{"compound": "HfNi2ZnSb2", "space_group": "I-42d", "method": "DFT-r2SCAN", "solar energy absorption of an opaque layer [%]": 52, "fraction of daylight transmitted by a 10-nm-thick film [%]": 21, "hyperbolic spectral bandwidth Δ(ħω) [eV]": 0.00, "average interband ε₂ between 800 and 2500 nm": 12}
{"compound": "potassium tetrachloroborate", "space_group": "P2_1/m", "method": "r2SCAN+rVV10", "CBM effective mass [m0]": 0.63}
{"compound": "YPtCuSi2", "space_group": "P4/nmm", "method": "DFT-r2SCAN", "hyperbolic spectral bandwidth Δ(ħω) [eV]": 0.00, "average interband ε₂ between 800 and 2500 nm": 23}
{"compound": "Sr3Pt2P3", "space_group": "Cmcm", "method": "DFT-r2SCAN", "density of states at the Fermi level [per eV per atom]": 0.28}
{"compound": "La3GaSn6", "space_group": "Cmmm", "method": "DFT-r2SCAN", "mean La Bader volume [Å³]": 23.6, "mean Ga Bader volume [Å³]": 22.9, "mean Sn Bader volume [Å³]": 31.4}
{"compound": "BeZnSn2As4", "space_group": "I-42m", "method": "DFT-HSE06", "calculated band-gap energy [eV]": 0.8}
{"compound": "LaInGeSe4", "space_group": "P21", "method": "r2SCAN+rVV10", "effective electron mass in the b direction [m0]": 0.42, "effective electron mass at 2° to the [10−1] direction [m0]": 0.50, "effective electron mass at 16° to the [101] direction [m0]": 1.1}
{"compound": "ordered Ti2Ga0.5Al2.5", "space_group": "P4/m", "method": "DFT-r2SCAN", "colour parameter L*": 76, "CIELAB a* (+ red, − green)": 0.00, "CIELAB yellow-blue coordinate b*": 2, "C* value in CIELAB color space": 2}
{"compound": "Pr2SnS5", "space_group": "Pbam", "method": "DFT-r2SCAN", "hole eff. mass (a direction) [m0]": 0.59, "c-axis hole effective mass [m0]": 0.68, "m*h,b [m0]": 1.8}
{"compound": "K4Y3NpSe8", "space_group": "R-3m", "method": "r2SCAN+rVV10", "K 3p orbital occupancy per atom": 6.0, "occupied K 3p band center relative to the valence band maximum [eV]": -14.24, "Y 4d orbital occupancy per atom": 1.7, "Np 6d orbital occupancy per atom": 1.9, "Np 5f orbital occupancy per atom": 4.2, "occupied Np 5f band center relative to the valence band maximum [eV]": -0.32}
{"compound": "TlTbTe2", "space_group": "R-3m", "method": "r2SCAN+rVV10", "incompressibility [GPa]": 36}
{"compound": "K2AgGeBr5", "space_group": "Cmc21", "method": "r2SCAN+rVV10", "density of states effective mass for electrons [m0]": 1.9, "effective density of states for electrons at T = 300 K [cm⁻³]": 6.6e+19, "spacing of the two lowest CBs [eV]": 0.07, "mh* [m0]": 2.0, "effective hole mass for density of states calculations [m0]": 3.1, "valence band effective density of states Nv at 300 K [cm⁻³]": 1.4e+20}
{"compound": "RaAl2S4", "space_group": "Cccm", "method": "r2SCAN+rVV10", "density of states effective mass for electrons [m0]": 0.88, "effective density of states for electrons at T = 300 K [cm⁻³]": 2.1e+19, "spacing of the two lowest CBs [eV]": 0.09, "mh* [m0]": 2.0, "effective hole mass for density of states calculations [m0]": 3.0, "valence band effective density of states Nv at 300 K [cm⁻³]": 1.3e+20}
{"compound": "TlReF6", "space_group": "C2/m", "method": "DFT-r2SCAN", "effective electron mass at 2° to the [101] direction [m0]": 17, "effective electron mass at 16° to the [10−1] direction [m0]": 31, "effective electron mass in the b direction [m0]": 33}
{"compound": "K3V(PO4)2", "space_group": "P-3m1", "method": "DFT-HSE06", "calculated minimum direct band gap [eV]": 3.27}
{"compound": "AgGa8Al5", "space_group": "I-4", "method": "DFT-r2SCAN", "electric field gradient (EFG) Vzz at silver nuclei [×10²¹ V/m²]": -5.71, "silver electric field gradient (EFG) asymmetry parameter": 0.00}
{"compound": "Cs6K3AlSb4", "space_group": "P63/mmc", "method": "r2SCAN+rVV10", "shortest Al–Sb distance [angstrom]": 2.65, "shortest K–Sb distance [angstrom]": 3.57, "shortest Cs–K distance [angstrom]": 3.76}
{"compound": "U2Ni3CuSi4", "space_group": "P-4m2", "method": "DFT-r2SCAN", "mean atoms-in-molecules (AIM) charge on U [e]": 1.58, "mean atoms-in-molecules (AIM) charge on Ni [e]": -0.82, "mean atoms-in-molecules (AIM) charge on Cu [e]": -0.40, "mean atoms-in-molecules (AIM) charge on Si [e]": -0.08}
{"compound": "Mg2RhAu6", "space_group": "C2/m", "method": "DFT-r2SCAN", "colour parameter L*": 84, "CIELAB a* (+ red, − green)": -1, "CIELAB yellow-blue coordinate b*": 5, "C* value in CIELAB color space": 5}
{"compound": "CrRh6Ir", "space_group": "P4/mmm", "method": "DFT-r2SCAN", "shear modulus G [GPa]": 163, "Young's modulus of elasticity [GPa]": 407, "Poisson coefficient": 0.25, "density [g/cm^3]": 13, "inverse volume compressibility [GPa]": 268, "universal anisotropy": 0.31}
{"compound": "Ag3ZrBr2Cl6", "space_group": "C2/m", "method": "r2SCAN+rVV10", "resistivity × MFP, worst axis [×10⁻¹⁶ Ω m²]": 79.3}
{"compound": "Mg3AgZn", "space_group": "Cmcm", "method": "DFT-r2SCAN", "Ag 4d orbital occupancy per atom": 9.9, "band center ε_4d − EF of occupied Ag states [eV]": -5.56, "Zn 3d orbital occupancy per atom": 10, "band center ε_3d − EF of occupied Zn states [eV]": -7.70}
{"compound": "Hf2CuIn", "space_group": "P4/mmm", "method": "DFT-r2SCAN", "Hf 5d orbital occupancy per atom": 3.2, "band center ε_5d − EF of occupied Hf states [eV]": -2.02, "Cu 3d orbital occupancy per atom": 9.6, "band center ε_3d − EF of occupied Cu states [eV]": -3.57, "In 5s orbital occupancy per atom": 1.0, "band center ε_5s − EF of occupied In states [eV]": -6.42}
{"compound": "Sc4PtZn2Ga", "space_group": "R-3m", "method": "DFT-r2SCAN", "formation energy [eV atom⁻¹]": -0.7}